1. decomposition of surface-bound SiH3OH to surface-bound SiH2OH and hydrogen adatom on Mo(111): rev-vdW-DF2 (remark: this method missed its lab check; it probably has a faster way to split) activation energy from the adsorbed reactant 0.01 eV, transition-state energy relative to the gas-phase reactant -1.81 eV
2. reaction Rh(MeCp)(chd)* → Rh(MeCp)* + chd* on Rh(111), chd: 1,3-cyclohexadiene: optB88-vdW//rev-vdW-DF2 (remark: the same calculation in rev-vdW-DF2 missed its lab check; the saddle is mainly another motion than the bond's breaking) activation energy from the adsorbed reactant 0.94 eV, transition-state energy relative to the gas-phase reactant -0.43 eV
3. the reaction CH2CHCHCH2O* → CH2CHCHCH2* + O* on Ru(10-11): rev-vdW-DF2 (remark: this method missed its lab check) activation energy from the adsorbed reactant 0.74 eV
4. the reaction N2* → 2 N* on Ir(111) precovered with 13.6 F per nm², 1.03 nm² cell: RPBE//rev-vdW-DF2 (remark: the barrier may be too high, as the path starts above the reactants' lowest state) activation energy from the adsorbed reactant 3.92 eV, activation energy of the reverse reaction from the separately adsorbed products 0.83 eV, transition-state energy relative to the gas-phase reactant 3.64 eV, ΔETS relative to the clean surface (gas-phase reference for both) 1.05 eV
5. dissociation of SiHOC(CH3)(CHC(CH3)(O))* into acac* and SiH* on Si-terminated CoSi2(111), acac: acetylacetonate: r2SCAN+rVV10//rev-vdW-DF2 (remark: the same calculation in rev-vdW-DF2 missed its lab check; the barrier may be too low, as DFT didn't follow the whole path) activation energy from the adsorbed reactant 1.31 eV